PBEsol on HSE06 geometries predicts that Cl on O's site next to a vacancy of O in monoclinic ZrO2 (P21/c) (charge -2, spin 1/2, on the O site with 4 Zr at a mean 2.21 Å and the O site with 3 Zr at a mean 2.09 Å, about C1 symmetry, nucleus: Zr with 7 O at 2.06 to 2.25 Å, 3.44 Å from the atom with the most spin) (remark: not checked against measurements) has a quadrupole coupling eQVzz/h of ⁹¹Zr of -26.7 MHz.

r2SCAN on HSE06 geometries predicts that the C_{O}-V_{O} complex in ZrHfO₄ (Pc, #7) (polar orthorhombic phase, Hf and Zr in alternate (001) planes, charge +3, spin 1/2, on the O site with 1 Hf and 2 Zr at a mean 2.11 Å and the O site with 2 Hf and 1 Zr at a mean 2.11 Å, about C1 symmetry, nucleus: Zr with 7 O at 2.09 to 2.29 Å, 3.18 Å from the atom with the most spin) has a quadrupole coupling eQVzz/h of ⁹¹Zr of 22.3 MHz and a net spin on the atom (in its Voronoi cell) of 0.011 electrons.